DFT results

Crystal; Space group; Theory; Surface energy per unit area [J m-2]
Cs7Li4TlTa4O16(010) surface; #1; DFT-r2SCAN; 0.1